At the r²SCAN+rVV10 level, an inhibitor layer of benzoic acid (bound by PhCOOH + OH* → C7H5O2* + H2O) on methylated a-SiO2 representing SiOCH, with surface densities of 2.8 nm⁻² for Si-CH3 and 1.4 nm⁻² for OH (lateral cell area: 1.45 nm²) (remark: this method missed its lab check on layers' densities and losses; another form might fill its gaps; one patch of a glass that a learned potential made; the slab may have a lower form; this layer may not form) shows a reaction energy per newly adsorbed molecule as the surface density rises from 0 to 0.7 molecules/nm² of -0.11 eV and a reaction energy per newly adsorbed molecule as the surface density rises from 0.7 to 1.4 molecules/nm² of 0.99 eV.

At the BEEF-vdW on rev-vdW-DF2 geometries level, an ordered monolayer of the phosphonic acid C11H25O3P (R-PO(OH)2 → RPO3H* + ½ H2, R = undecyl) on pristine Cu(100) (remark: not checked against measurements; a small difference, which magnifies errors; at one density or more, a proton has passed between the heads, so the equation gives their average form) shows a differential reaction energy per molecule from 4.51 to 5.26 molecules/nm² (negative = favorable) of -1.0 eV.